When an O atom (bonded to 1 Ga and 3 Zn; 3.59 Å from the defect) at an O vacancy (charge +2; the missing O was bonded to 2 In and 1 Ga; nearest metals In at 2.1 Å, In at 2.5 Å, Ga at 2.6 Å, Ga at 3.2 Å and Zn at 3.6 Å) in InGaZnO4 (amorphous, low density, 5.53 g/cm³) is calculated with LAK on r²SCAN geometries (remark: such values missed their lab check; a learned potential made the glass; includes a lasting rearrangement of the glass), the ¹⁷O QCC (C_Q) is 2.47 MHz.